r2SCAN+rVV10 gives a neutral vacant sulfur site (VS) in BiSbS₃ (Pnma) (4c site (0.38, 0.25, 0.56), under S-rich conditions) a formation energy of 1.8 eV.
r2SCAN+rVV10 predicts that a neutral vacant selenium site (VSe) in In₂SeS₂ (I4₁md) (Se-rich) has a formation energy of 1.7 eV.
DFT-r2SCAN predicts that a neutral vacant lithium site (VLi) in lithium tantalate (P1̄) (Li-rich) has a formation energy of 5.7 eV.
DFT-r2SCAN predicts that a neutral vacant magnesium site (VMg) in SrMg₂Ag (Cmcm) (Mg-rich) has a formation energy of 1.1 eV.
DFT-r2SCAN predicts that a neutral vacant gadolinium site (VGd) in antiperovskite Gd₃AlC (Gd-rich) has a formation energy of 3.5 eV.
DFT-r2SCAN predicts that a neutral vacant indium site (VIn) in Sc₂Cu₂In (P4/mbm) (In-rich) (remark: ends as Cu on In's site beside a vacancy of Cu) has a formation energy of 2.3 eV.
DFT-r2SCAN predicts that a neutral vacant zirconium site (VZr) in B82-Zr₂Al (2a site (0, 0, 0), Zr-rich conditions) has a formation energy of 2.2 eV.
DFT-r2SCAN gives a neutral As vacancy in Ba2Zn2As2O (P63/mmc) (As-rich) a formation energy of 3.5 eV.
DFT-r2SCAN gives a neutral Ag vacancy in AgMg2InS4 (I-42m) (Ag-rich) a formation energy of 1.8 eV.
DFT-r2SCAN predicts that a neutral vacant iron site (VFe) in Fe₃Pd₈ (C2/m) (2a site (0, 0, 0), Fe-rich conditions) has a formation energy of 1.9 eV.
DFT-r2SCAN predicts that a neutral vacant gallium site (VGa) in calcium thiogallate (Cccm) (Ga-rich) has a formation energy of 5.0 eV.
DFT-r2SCAN predicts that a neutral vacant nitrogen site (VN) in Hf₅N₂ (C2/c) (N-rich) has a formation energy of 3.9 eV.
DFT-r2SCAN predicts that a neutral vacant copper site (VCu) in MgNi₄Cu (F4̄3m) (Cu-rich) (remark: ends as Ni on Cu's site beside a vacancy of Ni) has a formation energy of 1.2 eV.
DFT-r2SCAN predicts that a neutral Fe vacancy in FeGe (C2/m) (site 2c at 0 0 0.5, Fe-rich) has a formation energy of 0.3 eV.
DFT-r2SCAN gives a neutral Ir vacancy in Y5Ir2 (C2/c) (Ir-rich) a formation energy of 3.0 eV.
DFT-r2SCAN gives a neutral vacant silicon site (VSi) in Y₄TiSi₂O₉F₆ (Cmcm) (Si-rich) a formation energy of 13.0 eV.
r2SCAN+U gives a neutral vacant manganese site (VMn) in manganese metasilicate (C2/c) (4e (0, 0.74, 0.25), Mn-rich environment) a formation energy of 4.1 eV.
DFT-r2SCAN gives a neutral vacant iridium site (VIr) in Ir₃Si (I4/mcm) (4a site (0, 0, 0.25), Ir-rich conditions) a formation energy of 1.4 eV.
DFT-r2SCAN predicts that a neutral vacant phosphorus site (VP) in In₃GaP₄ (P4̄3m) (P-rich) has a formation energy of 3.0 eV.
DFT-r2SCAN predicts that a neutral vacant carbon site (VC) in Zr₅Ga₂C₃ (R3̄m) (6c site (0, 0, 0.36), under C-rich conditions) has a formation energy of 2.9 eV.
DFT-r2SCAN gives a neutral vacant sulfur site (VS) in 3R β-copper(I) thiocyanate (S-rich) a formation energy of 1.3 eV.
DFT-r2SCAN gives a neutral S vacancy in 4H-ZnS (P63mc) (site 2b at 1/3 2/3 0.44, S-rich) a formation energy of 4.1 eV.
r2SCAN+rVV10 predicts that a neutral vacant sodium site (VNa) in Na₂PaBr₆ (P4₂/mnm) (Na-rich) has a formation energy of 2.6 eV.
DFT-r2SCAN predicts that a neutral vacant sulfur site (VS) in Lu₂MnS₄ thiospinel (S-rich) has a formation energy of 5.0 eV.
DFT-r2SCAN gives a neutral vacant palladium site (VPd) in Pd₅ZnSe (P4/mmm) (4i site at (0, 0.5, 0.27), Pd-rich conditions) a formation energy of 0.8 eV.
r2SCAN+rVV10 gives a neutral vacant sulfur site (VS) in Ag₂HgSnS₄ (I4̄2m) (S-rich) a formation energy of 1.3 eV.
DFT-r2SCAN gives a neutral vacant nitrogen site (VN) in BaSiN₂ (Cmce) (at (0, 0.1, 0.42), Wyckoff 8f, μ_N at the N-rich limit) a formation energy of 4.6 eV.
DFT-r2SCAN predicts that a neutral vacant phosphorus site (VP) in chalcopyrite BeSnP₂ (P-rich) has a formation energy of 2.1 eV.
DFT-r2SCAN gives a neutral vacant iron site (VFe) in Fe₄Al₃B₂ (P4/mmm) (Wyckoff 4j, x = 0.32, y = 0.32, z = 0, iron-rich growth) a formation energy of 1.4 eV.
DFT-r2SCAN predicts that a neutral vacant antimony site (VSb) in Sc₂SbS (Pnma) (Sb-rich) has a formation energy of 3.9 eV.
DFT-r2SCAN gives a neutral vacant calcium site (VCa) in Ca₃SbO₆ (R3̄) (Ca-rich) a formation energy of 7.2 eV.
DFT-r2SCAN gives a neutral vacant phosphorus site (VP) in MgCo₆P₄ (P6̄m2) (Wyckoff position 3k (0.81, 0.19, 0.5), P-rich limit) a formation energy of 3.1 eV.